Calculated properties

oxygen vacancy with an added fluorine atom near the interface of orthorhombic Hf0.5Zr0.5O2(100) deposited on amorphous Al2O3, a-Al2O3 side of interface 1, d = 0.7 Å | r2SCAN meta-GGA (remark: one site in one model; not checked against measurements) | fluorine binding energy (positive when bound, relative to the free atom) for a charge-conserving reaction at q = +1: 7.09 eV | binding energy (positive if bound) relative to a free F atom (Fermi level at the CBM of orthorhombic Hf0.5Zr0.5O2): 6.68 eV
•N≡Si2Ga dangling bond with an added F, near the interface of Si3N4 on polar-face Al0.25Ga0.75N, 1.1 Å on the a-Si3N4 side of interface 1, Al0.25Ga0.75N(0001) metal face | HISS (remark: one site in one model; the site was built around H, so may be tight; a lower structure may be missing; the passivant also bonds to other atoms; not checked against measurements) | binding energy with respect to free atomic fluorine (positive if favorable) for a Fermi level at the Al0.25Ga0.75N valence band edge: 0.93 eV
an O vacancy with added F near the interface of Al2O3 on GaN(0001), 1.1 Å into the amorphous Al2O3 from interface 1, the Ga face, (0001), of GaN against Al2O3 | r2SCAN meta-GGA (remark: one site in one model; includes a wider rearrangement of the stack; not checked against measurements) | fluorine binding energy (positive when bound, relative to the free atom) for a charge-conserving reaction at q = +1: 6.58 eV | energy gain on capture of a neutral F atom from vacuum (Fermi level at the GaN conduction-band minimum, positive if exothermic): 5.97 eV
V_O + F near the interface of amorphous SiO2 on single-layer MoS2, a-SiO2 side of interface 1, d = 1.8 Å | HISS (remark: one site in one model; includes a wider rearrangement of the stack; not checked against measurements) | fluorine binding energy (positive when bound, relative to the free atom) for a charge-conserving reaction at q = +1: 7.02 eV | fluorine binding energy (positive when bound, relative to the free atom) for a charge-conserving reaction at q = 0: 4.73 eV | atomic F binding energy (positive if bound), EF at the VBM of single-layer MoS2: 5.84 eV | ΔEb (positive if bound) vs. a free F atom, EF = (E_VBM + E_CBM)/2 of monolayer MoS2: 5.51 eV | energy released on binding a free F atom, Fermi level at the conduction band minimum of monolayer MoS2: 4.73 eV
As vacancy–F complex in the interface region of Al2O3 on the As-terminated (001) surface of In0.5Ga0.5As, d = 1.1 Å into In0.5Ga0.5As, interface 1: upper As-term. In0.5Ga0.5As(001)/Al2O3 | r2SCAN meta-GGA (remark: one site in one model; not checked against measurements) | fluorine binding energy (positive when bound, relative to the free atom) for a charge-conserving reaction at q = +2: 6.19 eV | fluorine binding energy (positive when bound, relative to the free atom) for a charge-conserving reaction at q = +1: 5.34 eV | fluorine binding energy (positive when bound, relative to the free atom) for a charge-conserving reaction at q = 0: 5.88 eV | binding energy with respect to free atomic fluorine (positive if favorable) for a Fermi level at the In0.5Ga0.5As valence band edge: 5.80 eV | binding energy relative to an isolated F atom with the Fermi level at midgap of In0.5Ga0.5As (positive = bound): 5.70 eV | energy gain on capture of a neutral F atom from vacuum (Fermi level at the In0.5Ga0.5As conduction-band minimum, positive if exothermic): 5.60 eV
oxygen vacancy with an added fluorine atom near the interface of monoclinic HfO2(001) deposited on amorphous SiO2, 0.5 Å from interface 2 in m-HfO2 | HISS (remark: one site in one model; includes a wider rearrangement of the stack; not checked against measurements) | fluorine binding energy (positive when bound, relative to the free atom) for a charge-conserving reaction at q = +1: 6.54 eV | fluorine binding energy (positive when bound, relative to the free atom) for a charge-conserving reaction at q = -1: 7.18 eV | fluorine binding energy (positive when bound, relative to the free atom) for a charge-conserving reaction at q = -2: 7.65 eV | binding energy (positive if bound) relative to a free F atom (Fermi level at the VBM of monoclinic HfO2): 2.76 eV | binding energy (positive if bound) relative to a free F atom (Fermi level at mid-gap of monoclinic HfO2): 6.01 eV | binding energy (positive if bound) relative to a free F atom (Fermi level at the CBM of monoclinic HfO2): 7.65 eV
an N dangling bond (backed by three Ga) with added F near the interface of SiO2 on the polar faces of Al0.25Ga0.75N, 1.1 Å into the Al0.25Ga0.75N from interface 2, the N face, (000-1), of Al0.25Ga0.75N against SiO2 | HSE06 hybrid DFT (remark: one site in one model; the site was built around H, so may be tight; a lower structure may be missing; a nearby site is lower; a lower state of another sort isn't counted; not checked against measurements) | fluorine binding energy (positive when bound, relative to the free atom) for a charge-conserving reaction at q = 0: 1.47 eV
N vacancy with added F near the interface of SiO2 on the polar faces of GaN, SiO2/GaN interface 2, nitrogen-polar (000-1) orientation of the GaN, 5.9 Å into the GaN | HSE06 hybrid DFT (remark: one site in one model; not checked against measurements) | fluorine binding energy (positive when bound, relative to the free atom) for a charge-conserving reaction at q = +2: 6.21 eV | fluorine binding energy (positive when bound, relative to the free atom) for a charge-conserving reaction at q = +1: 3.67 eV | fluorine binding energy (positive when bound, relative to the free atom) for a charge-conserving reaction at q = 0: 4.25 eV | binding energy relative to an isolated F atom with the Fermi level at midgap of GaN (positive = bound): 5.00 eV | energy gain on capture of a neutral F atom from vacuum (Fermi level at the GaN conduction-band minimum, positive if exothermic): 4.15 eV
V_O–F complex near the a-HfO2/a-Al2O3 interface, a-Al2O3 side of interface 1, d = 0.1 Å | HSE06 hybrid DFT (remark: one site in one model; includes a wider rearrangement of the stack; not checked against measurements) | energy required to remove the F atom to a free atom, with the Fermi level at the CBM of amorphous HfO2: 4.78 eV
normal Si–Si bond plus one extra F atom near the interface of SiO2 with strain-relaxed Si0.25Ge0.75(001), Si0.25Ge0.75 side of interface 2, d = 0.7 Å | HSE06 hybrid DFT (remark: one site in one model; not checked against measurements) | fluorine binding energy (positive when bound, relative to the free atom) for a charge-conserving reaction at q = 0: 3.49 eV | binding energy with respect to free atomic fluorine (positive if favorable) for a Fermi level at the Si0.25Ge0.75 valence band edge: 3.90 eV
C on O's site with added F near the interface of amorphous HfO2 on amorphous In2O3, 6.4 Å into the amorphous In2O3 from interface 1 | HSE06 hybrid DFT (remark: one site in one model; includes a wider rearrangement of the stack; an unsure charge correction; its depth differs with its charge; not checked against measurements) | fluorine binding energy (positive when bound, relative to the free atom) for a charge-conserving reaction at q = +5: 6.47 eV
defect complex of C_O and F near the interface of amorphous SiO2 on amorphous InGaZnO4, a-InGaZnO4 side of interface 1, d = 1.7 Å | HSE06 hybrid DFT (remark: one site in one model; the passivant doesn't stay bonded at the defect; includes a wider rearrangement of the stack; not checked against measurements) | fluorine binding energy (positive when bound, relative to the free atom) for a charge-conserving reaction at q = 0: 3.88 eV | fluorine binding energy (positive when bound, relative to the free atom) for a charge-conserving reaction at q = -1: 4.01 eV
O vacancy with added F near the SiO2/4H-SiC(11-20) interface, a-SiO2 side of interface 1, d = 0.6 Å | r2SCAN meta-GGA (remark: one site in one model; not checked against measurements) | fluorine binding energy (positive when bound, relative to the free atom) for a charge-conserving reaction at q = +1: 6.09 eV | fluorine binding energy (positive when bound, relative to the free atom) for a charge-conserving reaction at q = 0: 3.59 eV | fluorine binding energy referenced to the isolated atom (εF = E_VBM of 4H-SiC, positive if favorable): 6.00 eV | F binding energy Eb (free-atom reference, positive if bound, EF at 4H-SiC midgap): 4.70 eV | energy released on binding a free F atom with the Fermi level at the bottom of the 4H-SiC conduction band: 4.75 eV